{"formula": "amorphous In-Zn oxide (In:Zn = 5:1)", "case": "In atom (bonded to 6 O; 3.70 Å from the defect) at interstitial H (charge -1; as H on metal; nearest metals In at 1.8 Å, In at 2.1 Å, In at 2.8 Å, In at 3.1 Å and In at 3.2 Å)", "xc": "LAK on r²SCAN geometries", "remark": "such values missed their lab check, which had only other elements; a learned potential made the glass; usually not the lowest form at this charge; the sign means little, as η is near 1", "¹¹⁵In quadrupolar coupling constant C_Q [MHz]": 198}
{"formula": "perovskite polymorph of KNbO3", "case": "(110) film strained biaxially by -2%, space group Amm2 (#38), pc axes a ≤ b, single-domain state at 0 K and fixed strain", "xc": "LDA", "remark": "the same calculation in r2SCAN+rVV10 missed its lab check; the cell is polar, so this may be a frozen ferroelectric's response", "mean zero-frequency dielectric permittivity ε(0)": 62.4, "static out-of-plane permittivity": 38.5, "static k-value in the a direction": 43.5, "static κ along the b axis": 43.5, "static permittivity parallel to the c axis": 100}
{"formula": "gaseous AuCl(PMe3)", "case": "name: chloro(trimethylphosphine)gold", "xc": "G0W0@ωB97X-D3(BJ)//ωB97X-D3(BJ)", "remark": "not checked against measurements", "binding energy of occupied level 7, counted from the highest, with levels of like energy grouped [eV]": 13.6, "binding energy of occupied level 8, counted from the highest, with levels of like energy grouped [eV]": 14.7, "binding energy of occupied level 9, counted from the highest, with levels of like energy grouped [eV]": 15.2, "binding energy of occupied level 10, counted from the highest, with levels of like energy grouped [eV]": 15.9, "binding energy of occupied level 11, counted from the highest, with levels of like energy grouped [eV]": 16.4, "binding energy of occupied level 12, counted from the highest, with levels of like energy grouped [eV]": 19.1}
{"formula": "wurtzite GaN", "sg": "P6_3mc", "case": "substitutional silver impurity at the gallium site, charge 0, spin 1, about Cs symmetry, nucleus: Ga with 4 N at 1.93 to 1.95 Å, 1.93 Å from the atom with the most spin, mean of 2 alike", "xc": "DD-PBE0 on HSE06 geometries", "⁶⁹Ga quadrupole coupling constant [MHz]": 6.17, "site spin magnetisation (Voronoi-cell integration) [electrons]": -0.002}
{"formula": "Re", "sg": "P63/mmc", "case": "N trapped at a vacancy, vacancies in equilibrium, under 1 bar each of NH3 and H2, if no compound forms", "xc": "PBEsol on rescaled r²SCAN geometries", "remark": "not checked against measurements", "log10 of the nitrogen solubility (atoms per host atom) at 100 °C": -43.6, "log10 of the nitrogen solubility (atoms per host atom) at 400 °C": -23.3, "log10 of the nitrogen solubility (atoms per host atom) at 800 °C": -13.7}
{"formula": "cleavage of SiH3CH3* into SiH2CH3* + H* on a Mo3Si(110) slab terminated by Si and pre-covered by 3.7 PF3 per nm²", "case": "slab area 1.35 × 10⁻¹⁴ cm² per cell", "xc": "rev-vdW-DF2", "remark": "this method missed its lab check on clean surfaces' barriers; the layer rearranges into a higher form than its reference, and a lower one may exist; the saddle has no imaginary mode on a rigid slab", "activation energy (Ea) relative to the adsorbed reactant state [eV]": 0.11, "reverse reaction barrier with respect to separately adsorbed products [eV]": 0.18}
{"formula": "reaction Si2H6* + Cl* → SiH3SiH2* + HCl* on Si-terminated PtSi(011) (axes b < a < c) precovered with 6.3 Cl per nm²", "case": "slab area 1.58 × 10⁻¹⁴ cm² per cell", "xc": "optB88-vdW//rev-vdW-DF2", "remark": "the same calculation in rev-vdW-DF2 missed its lab check on clean surfaces' barriers; the barrier may be too high, as the path starts above the reactants' lowest state; the surface itself rearranges; the layer rearranges into a higher form than its reference, and a lower one may exist; the clean surface's value is doubtful", "TS energy shift, covered minus clean surface, gas-referenced [eV]": 2.16}
{"formula": "the gas-phase ligand exchange TiH(N(CH3)2)2Cl + SiH4 → TiH2(N(CH3)2)2 + SiH3Cl", "xc": "PW6B95-D3(BJ)//ωB97X-D3(BJ)", "remark": "not checked against measurements", "molar reaction enthalpy ΔrH at T = 298 K [kJ/mol]": 133.4}
{"formula": "aqueous cleavage of the Si-Ge bond of Si(OH)-Ge at a corner of a ten-atom cage cut from silicon and capped with H, as on a (111) face, with Si elsewhere (a cluster model of SiGe) by HF2⁻", "case": "microsolvated by 3 extra waters, 1 mol/L etchant, associative route", "xc": "r²SCAN-D4/SMD//B3LYP-D4", "remark": "this method missed its lab check; no saddle was found, so a constrained structure stands in for it", "G_rel(TS2) at 25 °C (Si–Ge bond rupture, isolated reactants = 0) [kJ/mol]": 51.2}
{"formula": "α-quartz SiO2", "sg": "P3_221", "case": "aluminum–carbon complex (Al_Si–C_Si), overall spin moment 1 μB when the defect charge is 0, 0 μB when it is -1", "xc": "HSE06", "remark": "one vibration describes it poorly; such values missed their lab check", "Huang–Rhys factor for lattice relaxation after the charge-state change -1 → 0, evaluated in charge state 0": 40, "effective phonon energy at charge 0, 0/-1 configuration coordinate [meV]": 29, "Huang–Rhys factor for lattice relaxation after the charge-state change 0 → -1, evaluated in charge state -1": 35, "effective phonon energy at charge -1, 0/-1 configuration coordinate [meV]": 68, "emission FWHM at 0 K for electron capture in charge state 0 [eV]": 0.54}
{"formula": "the aqueous cleavage of the Ti-N bond of Ti(NH2)3-NHTi(NH2)3 (a cluster model of a nitrogen-rich nitride of Ti) by HO2⁻ (keeping its O-O bond)", "case": "3 further explicit waters, etchant at 1 mol/L, a path on which the metal first binds the new group", "xc": "ωB97M-V/C-PCM//B3LYP-D4", "remark": "this method missed its lab check; includes the metal's uptake of water; the metal may hold too few waters; forms with a further bridge, which can be much lower, were left out", "free energy of intermediate INT4 relative to the separated reactants, unbroken bond and a new non-water ligand bound to the metal, 25 °C [kJ/mol]": -346.0, "free energy of the Ti–N bond-breaking transition state TS4 relative to the isolated reactants at 25 °C [kJ/mol]": -311.4, "relative Gibbs energy of the post-reaction complex (25 °C, separated reactants as zero) [kJ/mol]": -342.1}
{"formula": "luzonite Ga3AlAs4", "sg": "P-43m", "case": "substitutional ruthenium impurity at the aluminum site, chemically ordered alloy", "xc": "HSE06", "remark": "less sure for a partly filled d or f shell", "trap level Et − Ev (+/0) [eV]": 0.75, "trap depth Ec − Et (+/0) [eV]": 0.93, "trap level Et − Ev (0/-) [eV]": 1.18, "trap depth Ec − Et (0/-) [eV]": 0.49}
{"formula": "normal Si-N bond close to the Si(001)/Si3N4 interface", "case": "0.5 Å into the Si from interface 1, total charge 0, reaction: among the atoms of Si-N + HF, a step that breaks F-H and forms Si-F and N-H", "xc": "r²SCAN + transition-state theory with a kT/h prefactor", "remark": "one path at one site in one model; a more direct path may be much lower; not checked against measurements", "log10 kf (kf in s⁻¹, ZPE-corrected) at 125 °C": 6.4, "log10 kf (kf in s⁻¹, ZPE-corrected) at 400 °C": 9.3, "zero-point-corrected log10 of the reverse reaction rate in s⁻¹ at 125 °C": 5.3, "zero-point-corrected log10 of the reverse reaction rate in s⁻¹ at 400 °C": 8.6}
{"formula": "zinc-blende GaAs", "case": "nitrogen–hydrogen complex (N_As–H_i), charge 0, C3v symmetry, local vibrational mode: the 3rd highest of 4, 2-fold degenerate", "xc": "r2SCAN", "kinetic energy distribution (KED) fraction for the N atom in the defect": 0.88, "kinetic energy distribution (KED) fraction for the H atom in the defect": 0.04, "maximum kinetic energy distribution (KED) fraction among the 3 gallium atoms 2.05 Å from the defect's nitrogen": 0.03, "mode KE fraction on one Ga at 2.05 Å from defect N (2nd highest of 3 values)": 0.03, "mode KE fraction on one Ga at 2.05 Å from defect N (3rd highest of 3 values)": 0.03}
{"formula": "Si–Si bond oxidation in SiH(SiH3)F-SiH3 (Si cluster model) by aqueous HO2⁻", "case": "extra explicit H2O: 3, etchant: 1 mol/L, reaction type: multistep oxidation", "xc": "ωB97M-V/C-PCM//B3LYP-D4", "remark": "this method missed its lab check; another of the molecules may react from a side branch more easily", "Gibbs energy of activation at 25 °C taken as the largest increase from the reactants or any preceding minimum [kJ/mol]": 31.0, "lg(k/s⁻¹) per bond from Eyring theory at 25 °C and c(etchant) = 1 mol/L": 7.4}
{"formula": "wurtzite AlN", "case": "substitutional zirconium impurity at the aluminum site, charge 0, spin 1/2, about Cs symmetry, nucleus: Al with 4 N at 1.87 to 1.92 Å, 3.01 Å from the atom with the most spin", "xc": "DD-PBE0 on HSE06 geometries", "²⁷Al nuclear quadrupole coupling constant (NQCC) [MHz]": -2.64, "site spin magnetisation (Voronoi-cell integration) [electrons]": 0.013}